## Y at the Mo Σ3 (112) symmetric tilt GB with [1-10] tilt axis (bcc), one segregated atom for every 0.73 nm² of boundary
RPBE results
remark: the same calculation in r2SCAN missed its lab check
segregation energy from a substitutional site in bulk Mo (negative if bound) (most stable site): -0.19 eV

## Sc at the coincidence boundary between Mo (110) and TiN (001), A = 0.84 nm² per solute, coincidence lattice of 12:10 surface meshes, azimuthal rotation 26.2°, TiN strained by -1.9% and -4.1%
RPBE results
remark: not checked against measurements; an idealized interface, with no sites tried inside the TiN
segregation energy from a substitutional site in bulk Mo (negative if bound) (most stable site): -0.79 eV

## Zn at the coincidence interface of Mo(110) with β-Si3N4(0001), substituting on the most open Mo site, one solute atom per 1.05 nm², matched at 15:2 surface cells, rotated by 19.5°, Si3N4 strained by 3.6% and 1.5%
DFT-r2SCAN results
remark: not checked against measurements; an idealized interface, with no sites tried inside the Si3N4
segregation energy from a substitutional site in bulk Mo (negative if bound): -0.71 eV

## Mn at the coincidence boundary between Mo (110) and hexagonal wurtzite AlN (000-1) terminated by N, A = 0.84 nm² per solute, coincidence lattice of 6:5 surface meshes, azimuthal rotation 19.5°, AlN strained by 1.4% and -0.6%
DFT-PBEsol results
remark: not checked against measurements; an idealized interface, with no sites tried inside the AlN
segregation energy from a substitutional site in bulk Mo (negative if bound) (most stable site): -0.41 eV

## Co impurity at the coincidence-matched Mo(110)/bilayer-graphene heterointerface, interfacial area of 1.12 nm² per solute, 16:22 surface-cell matching, rotated 6.2°, strains of -0.1% and -2.6% applied to the graphene
rev-vdW-DF2 results
remark: not checked against measurements; an idealized interface, with no sites tried inside the graphene
segregation energy from a substitutional site in bulk Mo (negative if bound) (most stable site): -0.68 eV

## Hf at the coincidence interface of Mo(110) with Al-terminated α-Al2O3(0001), one solute atom per 0.77 nm², matched at 11:4 surface cells, rotated by 7.1°, Al2O3 strained by 2.4% and -3.9%
RPBE results
remark: not checked against measurements; an idealized interface, with no sites tried inside the Al2O3; the cell's two interfaces act on each other across the thin layer
segregation energy from a substitutional site in bulk Mo (negative if bound) (most stable site): -1.87 eV

## Nb segregated to the coincidence interface between Mo(110) and Ti(0001), interfacial solute density of one atom per 1.05 nm², 15:14 surface cells in coincidence at 0.4°, titanium layer strained by 1.4% and -0.6%
RPBE results
remark: not checked against measurements; an idealized interface, with no sites tried inside the Ti; the partner has distorted; may depend strongly on the coverage
segregation energy from a substitutional site in bulk Mo (negative if bound) (most stable site): 0.12 eV

## Bi at the coincidence interface of Mo(110) with O-terminated α-quartz SiO2(0001), most stable interstitial site, one solute atom per 1.19 nm², matched at 17:6 surface cells, rotated by 4.7°, SiO2 strained by -0.9% and -4.3%
DFT-r2SCAN results
remark: not checked against measurements; an idealized interface, with no sites tried inside the SiO2; the partner has distorted
segregation energy from a substitutional site in bulk Mo (negative if bound): -1.88 eV